First-principles data

MnPdSi (space group P-62m) was studied in r²SCAN, where its volume equals 14.3 Å³/atom.

LiSrN (space group P42/mmc) was studied in r2SCAN, of the electrons alone, where its refractive index equals 2.422 and its birefringence equals 0.226.

KBSe2 (space group Fddd) was studied in r2SCAN+rVV10, where its volume equals 24.7 Å³/atom.

Cs₄PtAu₃ (space group C2/m) (wavelength: 1064, thickness: 10) was studied in GGA-PBEsol, where its chroma C* equals 5, its share of sunlight that a flat surface absorbs equals 65 %, its transmittance of daylight through a film 10 nm thick equals 69 %, its width of the hyperbolic range of photon energy equals 1.24 eV and its contrast of the reflectance between polarisations at 1064 nm equals 70 points.

AgP₃ (space group I4̄2d) was studied in r²SCAN, where its density equals 4.28 g/cm³, its energy above competing phases equals 139 meV/atom and its cohesive energy equals 3.17 eV/atom. Measurements on AgP3 (phase not stated) find a density of 3.881 g/cm³.

Within GGA-PBE, PdIn₂Sn₂ (space group P4bm) is found to have a density of 7.79 g/cm³, an energy above competing phases of 30 meV/atom, a cohesive energy of 3.16 eV/atom and a states at Fermi level of 0.50 per eV per atom.

PbSnI₄ (space group P2₁/m) was studied in HSE06+D3, where its theoretical band gap equals 1.89 eV.

Cs2NaLuF6 (space group Fm-3m) was studied in r²SCAN, where its volume equals 18.0 Å³/atom.